Calculated properties

Formula  Case  Functional  Remark  Result
α-cristobalite SiO2(101) with 4.9 single silanols per nm²  etch step (*O)3Si(OH) + SF4(g) → (*O)3SiF + SF3(OH)(g) (SF4 replacing OH), 1.63 nm² cell  HSE06-D3(BJ)//r²SCAN+rVV10  r2SCAN+rVV10 missed its lab check on barriers  intrinsic barrier from the adsorbed state 1.04 eV; transition-state energy vs. reactants at infinite separation 0.60 eV; activation energy of the reverse reaction, measured from the adsorbed products 1.11 eV; effective barrier including desorption, defined as the largest rise from any state to a later state 1.04 eV
clean (110) surface of molybdenum  reaction MoOF4 → MoF4* + O* at a full inhibitor layer of acetylacetone (enol) (bound by Hacac → C5H7O2* + ½ H2; 3.3 per nm²), A = 1.54 nm² per cell  optB88-vdW//r²SCAN+rVV10  not checked against measurements; from a constrained structure, not a true saddle; the adsorbed precursor is ionized, so this holds only at about one per cell  transition-state energy relative to the adsorbed state 1.51 eV